Computed values

Crystal	Space group	Case	Method	Remark	Electron affinity [eV]	expt.
Hg2Zn3SeTe4	No. 44	(010) surface plane, 4.3 Å thick layer	LDA	-	3.96	-
α-quartz silicon dioxide	No. 154	(0001) surface plane, 9.1 Å thick layer	PBE+D3	-	4.55	SiO2 (amorphous): electron affinity = 0.9 eV (300 K, approximate)
Mg4S2SeTe	No. 156	(11-20) surface plane, 4.2 Å thick layer	PBE	-	3.05	-
CdZn2Te3	No. 119	(100) surface plane, 8.8 Å thick layer	PBE	-	3.45	-
HgZnF4	No. 65	(100) surface plane, 10.5 Å thick layer	LDA	-	6.65	-
Ge3Si	No. 115	(100) surface plane, H-passivated thin film, t = 13.9 Å	LDA	-	3.58	-
chalcopyrite copper gallium disulfide	-	(110) surface plane, 5.6 Å thick layer	r2SCAN	-	4.42	-
rhombohedral BiAlO3	No. 161	(11-20) surface plane, 8.1 Å thick layer	HSE06@PBE	-	2.20	-
MgGeTi2O6	-	ultrathin sheet	r2SCAN	doubtful	4.11	-
Ga5As4Sb	No. 160	(11-20) surface plane, 6.1 Å thick layer	r2SCAN	-	4.74	-
cubic SbNa3	-	(110) surface plane, 10.7 Å thick layer	HSE06@PBE	-	2.80	SbNa3 (P63/mmc): electron affinity = 2.1 eV
SnBiSbTe4	R3m	sheet, 2 layers	revTPSS	doubtful	4.45	-
Sb3GaSe4Te2	No. 8	ultrathin sheet, 2-layer slab	r2SCAN+D3(BJ)	doubtful	4.57	-
rock-salt ScN	Fm-3m	(001) surface, 11.3 Å film	r2SCAN	-	3.33	-
CdZnS2	No. 156	(11-20) surface plane, 7.9 Å thick layer	MS2	-	3.76	-
Sn8Te3SSe4	-	sheet	PBE	-	3.35	-
HfSn2S6	No. 12	ultrathin sheet, 1-layer	HSE06@PBE	-	5.30	-
Ga2SeS	No. 160	ultrathin sheet, 3-layer slab	PBE+D3(BJ)	doubtful	4.56	-
Cd4HgS5	No. 119	(100) surface plane, 8.4 Å thick layer	PBE	-	4.53	-
In5P2AsSb2	No. 160	(11-20) surface plane, 8.7 Å thick layer	WC	-	3.84	-
Ga2AlAs3	Imm2	(010) surface, 12.1 Å film	PBE+rVV10L	-	4.24	-
GeO2 (germanium oxide)	No. 205	(001) surface plane, 7.1 Å thick layer	PBEsol+D3	-	6.48	-
CaWO4 (calcium tungsten oxide)	No. 88	(001) surface plane, 11.5 Å thick layer	PBE	-	3.66	-
vacancy-ordered double perovskite Rb2TeCl6	Fm-3m	(111) surface, 12.2 Å film	HSE06@PBE	-	3.20	-